Computed values

We ran r2SCAN+U+rVV10 and HSE06 on β-Br3Ti and found that its static dielectric constant ε0 is 6.